Calculated properties

Cu2ZnGeTe4 (#82), Re_Cu center (site 2 of 2), site fraction 1/8 | HSE | ΔE_sub 3.7 eV
Nb3CN2 (P-62m) | N12 | D(E) averaged from about 0.2 eV below to about 0.2 eV above E_F 0.465 states/eV per atom
Hf3ZrTi2N4 (#8) | r²SCAN+rVV10 (remark: doubtful: it includes the strain energy of another functional's geometry) | enthalpy of formation -1.7 eV atom⁻¹
AuCu2Sn3 (P-3m1) | PET-MAD-S 1.6 (machine-learned potential) | modulus of rigidity (Hill average) 27.99 GPa | VRH-averaged elastic modulus E 75.48 GPa | elastic constant C11 111.4 GPa | elastic constant C12 75.68 GPa | elastic constant C13 54.88 GPa | elastic constant C33 154.9 GPa
Ti2Co(100) surface (#139), d_slab = 11.8 Å | BEEF-vdW (remark: doubtful: it includes the strain energy of another functional's geometry) | surface formation energy 2.4 J/m2
ScPb2 (#11) | GGA-PBEsol | volume 25 Å³ per atom
Pb4Ti2ZrSnO12 (#42) | DFT-LDA (remark: doubtful) | directional harmonic mean hole mass ⟨1/m_h*⟩⁻¹ 0.560 m0
Y2NiIn (P4/mmm), (110) surface, 4.8 Å film | HSE (remark: doubtful: it includes the strain energy of another functional's geometry) | surface formation energy 0.9 J/m2
iron trigallide (#136), Br_Ga center (3-fold site), site fraction 1/24 | BEEF-vdW (remark: doubtful: the moment doesn't fit the electron count, so bands are partly filled on this k-mesh) | theoretical highest occupied to lowest unoccupied eigenvalue gap 0.000 eV
Lu3Au5 (#189) | OFR2 | volume 21 Å³ per atom
HfZr2NbN4(11-20) surface (#160), d_slab = 6.4 Å | GGA-PBEsol | WF 3.2 eV
Mn2Fe3Ni3 (#99), V_Mn^{0} center (next to 4 Fe and 8 Ni), supercell of 32 atoms | GGA-PBEsol (remark: doubtful: a reported test of magnetic order or of stability may not show what is said of it) | total spin magnetic moment of the cell 2.598 μ_B | maximum local spin moment 2.764 μ_B
K2CdGeS4 (#121) | PBEsol+D3(BJ) (remark: doubtful: it includes the strain energy of another functional's geometry) | enthalpy of formation -1.0 eV atom⁻¹
SrAlSiH, (11-20) film, thickness ~8 Å, Br replacing the outermost H atoms | rev-vdW-DF2 | EA 3.8 eV
ZrOsFeSn (P-43m) | r²SCAN | volume 16 Å³ per atom
La2Cu2O5 (C2/m), (100) surface, 12.2 Å film | r²SCAN | D(E) averaged from about 0.2 eV below to about 0.2 eV above E_F 0.264 states/eV per atom
Au5CuBi (#123), Zn_Cu center, site fraction 1/4 | rMS-RPBEl (remark: doubtful: it includes the strain energy of another functional's geometry) | ΔE_sub -0.4 eV
CaCu8As4 (#87), Cu_i^{0} center, 26-site supercell, all Δμ = 0 relative to the elemental phases | r²SCAN+SOC (remark: doubtful: it includes the strain energy of another functional's geometry) | defect formation enthalpy ΔH_f 1.0 eV
Ir4Ni (#87) | r²SCAN | a-axis length 5.999 Å | unit cell dimension c 3.789 Å | mass density 20.16 g cm⁻³ | mean nearest-neighbour (NN) spacing 2.665 Å | mean separation ⟨d⟩ between nickel and its 12 closest neighbors 2.677 Å
rutile titania (#136), Br_O center, site fraction 1/32 | DFT-LDA (remark: doubtful: the moment doesn't fit the electron count, so bands are partly filled on this k-mesh) | theoretical widest DOS gap near the Fermi level E_F 1.680 eV | theoretical highest occupied to lowest unoccupied eigenvalue gap 0.000 eV; vs measured: undoped TiO2 (rutile, P42/mnm): band gap = 3.03 eV (direct forbidden)
NiRh2S4 (#141), As_S center, site fraction 1/16 | GGA-PBEsol | ΔE_sub 0.6 eV
Hf6AgSb2(10-10) surface (#189), d_slab = 13.3 Å | HSE12s | theoretical band gap E_g 0.0 eV
Ca6InO8 (Fm-3m) | BEEF-vdW | D(E) averaged from about 0.4 eV below to about 0.4 eV above E_F 0.708 states/eV per atom
Co2Cu3 (#12) | EAM (force field) | volume 12 Å³ per atom
Ag2Zn2Sn (#127) | PET-OMAD-S (machine-learned potential) | wavenumber of the lowest-lying optical phonon at the Brillouin zone centre (negative if imaginary) 13.60 cm-1
HfFeIrGa(110) surface (#216), d_slab = 8.7 Å | PBEsol+DMFT | theoretical band gap E_g 0.0 eV
NaGeP (#186), H_i^{0} center, supercell of 24 atoms | revTPSS | theoretical widest DOS gap near the Fermi level E_F 0.717 eV | theoretical highest occupied to lowest unoccupied eigenvalue gap 0.000 eV
ScNi5Al4 (P4/mmm), (110) surface, 4.1 Å film | HSE | WF 4.4 eV
CoCuAl4 (#156), Cu_Al^{0} center (next to 6 Al, 3 Co and 3 Cu), supercell of 24 atoms | r²SCAN (remark: doubtful) | total spin magnetic moment of the cell 3.518 μ_B
Ti6Co7 (R-3m) | MEAM (force field) | incompressibility 172 GPa
K4Cu2AsSb (#38) | GGA-PBEsol | enthalpy of formation -0.3 eV atom⁻¹
Ga2AlP2Sb (Cm) | MACE-MPA-0+D3(BJ) (machine-learned potential) | volume 23 Å³ per atom